DFT results

[transition-state theory on rev-vdW-DF2//r2SCAN+rVV10] bare Ru(0001), HfCl4 adsorbed on a full inhibitor layer of butanethiol (bound by BuSH → C4H9S* + ½ H2; 5.7 per nm²), 1.57 nm² cell, gas at 10 Pa (remark: not checked against measurements; with estimated vibrations): log10 of the equilibrium site occupancy (fraction of sites) by the intact molecule at 250 °C, neglecting reactions = -10.5
[transition-state theory on rev-vdW-DF2//r2SCAN+rVV10] W(110) (clean surface), reaction [CH3S]* + MoCl5 → Cl* + [CH3S]MoCl4* at a full inhibitor layer of methanethiol (bound by MeSH → CH3S* + ½ H2; 8.1 per nm²), 1.48 nm² surface unit cell, gas-phase pressure of 10 Pa (remark: not checked against measurements; a lower path may exist; each molecule is taken to wait as the bound ion; from a constrained structure, not a true saddle; the adsorbed precursor is ionized, so this holds only at about one per cell; with estimated vibrations): Arrhenius Ea of the reaction from the adsorbed state at 400 °C = 2.72 eV, log10[k(400 °C)/s⁻¹] for the adsorbed precursor state reacting = -9.0
[ωB97M-V//ωB97X-D3(BJ)] W(CO)3 + PH3⁺ product channel in the gas-phase dissociation of W(CO)3(PH3)⁺ (remark: not checked against measurements; far from the other functionals): 0 K dissociation energy = 4.13 eV
[binary-encounter-Bethe (BEB) theory on Hartree-Fock orbitals with an ωB97M-V threshold] gaseous GaMe2(NHtBu), name: (tert-butylamido)dimethylgallium (remark: not checked against measurements): rate coefficient for ionization by electron impact (Maxwell–Boltzmann distribution, k_BT_e = 2 eV) = 5.4e-16 m³/s, rate coefficient for ionization by electron impact (Maxwell–Boltzmann distribution, k_BT_e = 3 eV) = 4.1e-15 m³/s, rate coefficient for ionization by electron impact (Maxwell–Boltzmann distribution, k_BT_e = 5 eV) = 2.7e-14 m³/s, rate coefficient for ionization by electron impact (Maxwell–Boltzmann distribution, k_BT_e = 10 eV) = 1.4e-13 m³/s
[B2GP-PLYP-D3(BJ)//ωB97X-D3(BJ)] gas-phase dissociative electron attachment e⁻ + BF3(PMe3) → BF2(PMe3)⁻ (as loosely held pieces) + F (remark: not checked against measurements): reaction threshold energy from thermochemistry at 0 K = 6.59 eV
[HSE06 (partly with r2SCAN force constants) + T-matrix and Boltzmann transport] carbon (C) in Fd-3m, substitutional Au atom, neutral charge state, spin moment 3 μB, defect density 1×10²⁰ cm⁻³ (remark: the same calculation in r2SCAN missed its lab check; leaves out scattering by the defect's spin or reorientation; from a small supercell, whose images affect the defect strongly): decrease in the lattice contribution to the thermal conductivity at 300 K = 81 %, thermal resistivity increment ΔW (300 K) = 1.6 m K/kW
[r2SCAN ΔSCF] β-trisilicon tetranitride in P6_3/m, complex of C on the Si site and O on the N site, charge -1, on the N site with 3 Si at 1.73 to 1.74 Å, atom: O with 2 Si at 1.63 to 1.64 Å, part of the defect (remark: such values missed their lab check): O 1s BE shift referenced to the oxygen-on-nitrogen defect with charge +1 = -2.53 eV, initial-state contribution to the O 1s core-level shift relative to substitutional O on the N site in charge state +1 = -2.91 eV, core-hole screening contribution to the O 1s binding-energy shift with respect to substitutional O_N with charge +1 = 0.38 eV
[ωB97X-D3(BJ)] gaseous HfCl2⁻, doublet, anion of: hafnium dichloride: ZPE = 0.045 eV
[RPBE-D3//r2SCAN+rVV10] Si2Cl6 adsorption on clean P4_2/mnm TiO2(110), adsorbed without dissociation, 0.87/nm² (remark: not checked against measurements; depends on the slab's thickness; at best metastable, as a reacted form is lower in r2SCAN+rVV10): ΔE_ads (negative means binding) = -0.66 eV
[PBE0-D3(BJ)//ωB97X-D3(BJ)] gaseous NbOBr2, name: dibromooxoniobium (remark: not checked against measurements): ionisation energy (vertical) = 8.83 eV, adiabatic ionization energy = 8.44 eV, vertical EA = 2.03 eV, adiabatic EA = 2.27 eV, vertical photodetachment energy of the anion = 2.52 eV
[r²SCAN] amorphous indium gallium zinc oxide with an atomic ratio of In:Ga:Zn = 2:1:2, O atom (bonded to 2 In and 2 Zn; 2.89 Å from the defect) at an O vacancy holding two H (charge 0; as two H on metals; the missing O was bonded to 3 In and 1 Ga; nearest metals Ga at 1.9 Å, In at 2.3 Å, In at 2.6 Å, In at 2.6 Å and Ga at 3.3 Å) (remark: such values missed their lab check; a learned potential made the glass): ¹⁷O quadrupole coupling constant (C_Q) = 1.36 MHz, η (EFG) = 0.81
[HSE06 ΔSCF on r2SCAN geometries] rutile germanium oxide in P4_2/mnm, complex of Ga on the Ge site and an O monovacancy, charge +1, atom: Ga with 5 O at 1.83 to 1.93 Å, part of the defect (remark: such values missed their lab check, which had only other elements): Ga 2p BE shift referenced to the gallium-on-germanium defect with charge -1 = 1.25 eV
[optB88-vdW//rev-vdW-DF2] the reaction HCOOH* → HCO* + OH* on Mo(110) precovered with 10.7 O per nm², 1.12 nm² cell (remark: the same calculation in rev-vdW-DF2 missed its lab check on clean surfaces' barriers; the layer has a lower arrangement that the search missed; the barrier may be far too high, as the path may not begin at the reactant's lowest pose; counts from the reactant's rearranged layer; the top may be too high, as its layer is in a higher form than the reactant's; any barrier to entering the layer is left out): transition-state energy relative to the gas-phase reactant = -0.32 eV
[one-shot HSE06 on r2SCAN+rVV10 orbitals and geometries] Pca2_1 ZrO2 (101) slab in vacuum (8 cation layers), polar axis [001], H2O-covered surfaces (2 H2O/37 Å² each) (remark: the same calculation in r2SCAN+rVV10 missed its lab check; includes the effect of the field from its faces' net charge; it may have no barrier to the lower form; only metastable): reaction energy per H2O taken up by the bare film (negative if exothermic) = -1.571 eV
[transition-state theory on ωB97M(2)//PBE0-D3(BJ)] gas-phase reaction Al(iPr)3 + NH3 → Al(iPr)2(NH2) + C3H8 (remark: not checked against measurements; the barrier from the reactants' complex may be much higher): log10 of the effective first-order rate constant in s⁻¹ for 100 Pa of coreactant at 200 °C = 0.6, log10 of the effective first-order rate constant in s⁻¹ for 100 Pa of coreactant at 300 °C = 0.9, log10 of the effective first-order rate constant in s⁻¹ for 100 Pa of coreactant at 400 °C = 1.0
[PBEsol (partly with r2SCAN force constants) + T-matrix and Boltzmann transport] 2H-aluminium nitride, Ag on the Al site, charge -2, defect conc. 1E20 cm-3, w/o free-carrier scattering (remark: the same calculation in r2SCAN missed its lab check on dopants that give free carriers; the defect's scattering is probably a little low; from a small supercell, whose images affect the defect strongly): average rate of phonon scattering by defects at 2 THz = 20 ns⁻¹, average rate of phonon scattering by defects at 3 THz = 210 ns⁻¹, average rate of phonon scattering by defects at 4 THz = 40 ns⁻¹, average rate of phonon scattering by defects at 6 THz = 87 ns⁻¹, average rate of phonon scattering by defects at 8 THz = 140 ns⁻¹, average rate of phonon scattering by defects at 12 THz = 150 ns⁻¹